First-principles data

We ran r2SCAN+rVV10 on a Ti atom (bonded to 4 F, and to O of the surface) of intact adsorbed TiF4 on α-cristobalite SiO2(101) slab terminated by 2.4 Me3SiO and 2.4 OH groups per nm² of surface (coverage 0.61 per nm²) (remark: one of several forms of this termination) and found that its shortest Ti–F bond is 1.76 Å, its length of the longest titanium–fluorine bond is 1.79 Å, its adsorbate–surface Ti–O bond length is 2.25 Å and its height h above the top non-H atom of the adsorbate-free slab is -1.5 Å.